Computed values

1. Ti2N [P4_2/mnm], Ge replacing N: r2SCAN local magnetic moment on Ge 0.0 μB, relaxation volume ΔV_rel 19.8 Å^3, minimum Ge-Ti distance 2.30 Å